compound & symmetry & functional & remark & result \\
\hline
Sn$_{2}$SiGeO$_{8}$ & P1 & DFT (PBE) & doubtful & mean separation ⟨d⟩ between germanium and its 4 closest neighbors 1.762 Å \\
Pb$_{6}$C$_{4}$SnGe & C2 & DFT (PBE) & - & mean separation ⟨d⟩ between germanium and its 4 closest neighbors 2.724 Å; mean separation ⟨d⟩ between tin and its 4 closest neighbors 2.814 Å \\